| crystal | system | functional | remark | energy of solution from the gas phase (negative if energetically favourable) [eV] | change in zero-point energy on dissolution [eV] |
|---|---|---|---|---|---|
| non-crystalline SiCN hydrogenated to 39 at.% H (cell formula Si36N22C28H54) | one Cl2 molecule, deepest energy well in a single cell, centered 2.8 Å from the closest atom of the undisturbed matrix, with a closest contact of 2.21 Å between Cl and N | r²SCAN+rVV10 | not checked against measurements; the glass is a bond-switching model; for the intact gas, which may also react with the glass; the gas is partly an ion, which semilocal DFT favours | -0.99 | 0.02 |